DFT results

Formula	Space group	Case	Functional	Remark	Result
Sr2RhAl	R3m	-	HSE06 hybrid DFT	-	lowest q = 0 optical phonon frequency ν<sub>opt</sub> (minus sign if imaginary) 66.45 cm^-1
orthorhombic ZrAl<sub>4</sub>GeS<sub>10</sub>	Amm2	-	HSE06 hybrid DFT	doubtful: it includes the strain energy of another functional's geometry	formation energy -0.9 eV/atom
tetragonal USiS	P4/nmm	-	HSE06 hybrid DFT	-	magnetization M 0.7 μB/atom
orthorhombic Ni<sub>2</sub>Si	Pnma	-1.5% (100) biaxial strain	HSE06 hybrid DFT	doubtful	total energy per atom referenced to zero strain 3.890 meV atom⁻¹